Computed values

Compound; Space group; Functional; Mean force constant of Te by PBEsol [N/m]
TbLiTe2; I41/amd, no. 141; PBEsol, harmonic; 76
PmTeCl; P4/nmm; PBEsol, harmonic; 83